## a free-standing (110) film of 10 cation layers cut from zinc blende (F-43m) ZnO, indexed on a 4.5 × 4.5 × 4.5 Å cell, 2×2 cell, with 3 H2O taken up on each face per 58 Å² cell
one-shot HSE06 on r²SCAN+rVV10 orbitals and geometries results
remark: the same calculation in r2SCAN+rVV10 missed its lab check
γ_surf (mean of both faces, relative to the crystal and free H2O at 0 K): 0.07 J/m²
total-energy change on adsorption per H2O added to the pristine slab (negative if stabilizing): -1.157 eV

## free-standing rutile (P42/mnm) GeO2(100) slab with 6 cation layers, cell: 2×2, cell area: 51 Å², H2O uptake: 3 per face per cell
LDA on r²SCAN+rVV10 geometries results
remark: the same calculation in r2SCAN+rVV10 missed its lab check
γ_surf (mean of both faces, relative to the crystal and free H2O at 0 K): -0.18 J/m²
total-energy change on adsorption per H2O added to the pristine slab (negative if stabilizing): -1.636 eV

## free-standing (011) slab of nonpolar orthorhombic (Pbcn) Hf0.5Zr0.5O2 with 8 cation layers, orientation given in the axes of a 4.9 × 5.7 × 5.2 Å cell, Hf planes alternating with Zr planes, 3 H2O per surface, in-plane cell area 38 Å²
r²SCAN+rVV10 results
remark: this method missed its lab check
γ_surf (mean of both faces, relative to the crystal and free H2O at 0 K): -0.12 J/m²
total-energy change on adsorption per H2O added to the pristine slab (negative if stabilizing): -1.642 eV

## a free-standing (10-10) film of 4 cation layers cut from hexagonal (P-3m1) La2O3, indexed on a 3.9 × 3.9 × 6.1 Å cell, 2×1 cell, with 2 HF taken up on each face per 48 Å² cell
r²SCAN on r²SCAN+rVV10 geometries results
remark: not checked against measurements
γ_surf (mean of both faces, relative to the crystal and free HF at 0 K): -0.56 J/m²
energy with respect to hexagonal bulk (P-3m1) and isolated HF molecules at 0 K: -208.2 meV per cation

## freestanding GaN thin film with (110) surfaces and 9 cation layers derived from the Fm-3m rocksalt structure, pristine surface
PBEsol on r²SCAN+rVV10 geometries results
remark: not checked against measurements; unsure, as the film's gap is nearly or fully closed in r2SCAN+rVV10; it may have no barrier to the lower form; only metastable
γ_surf (mean of both faces): 1.93 J/m²
E − E_bulk(wurtzite, P63mc): 1210.7 meV per cation
unsigned vacuum potential jump ΔV_vac between opposite faces: 0.01 eV

## cobalt (4-1-30) surface [P63/mmc, no. 194], non-reconstructed, misoriented from (10-10), terraces capped by a narrowly spaced plane pair, energetically preferred edge termination at the PBEsol level, its lowest-coordination site being Co with 7 nearest neighbors
r²SCAN+rVV10 on rescaled PBEsol geometries results
remark: not checked against measurements
γ_surf: 2.82 J/m²
measured: Co (Fm-3m): mean surface energy 1.95 J/m² (solid-vapour, near melting point)

## freestanding AlN thin film with (100) surfaces and 8 cation layers derived from the Fm-3m rocksalt structure, cell: 2×2, cell area: 32 Å², H2O uptake: 2 per face per cell
one-shot HSE06 on r²SCAN+rVV10 orbitals and geometries results
remark: the same calculation in r2SCAN+rVV10 missed its lab check; it may have no barrier to the lower form; only metastable
γ_surf (mean of both faces, relative to the crystal and free H2O at 0 K): -0.53 J/m²
total-energy change on adsorption per H2O added to the pristine slab (negative if stabilizing): -2.043 eV

## unsupported 6-cation-layer ZrO2 (101) slab cleaved from the tetragonal P42/nmc phase, indexed with a = 3.6 Å, b = 3.6 Å, c = 5.2 Å, coverage of 2 H2O per 45 Å² on each surface
PBEsol on r²SCAN+rVV10 geometries results
remark: the same calculation in r2SCAN+rVV10 missed its lab check
γ_surf (mean of both faces, relative to the crystal and free H2O at 0 K): 0.30 J/m²
total-energy change on adsorption per H2O added to the pristine slab (negative if stabilizing): -1.267 eV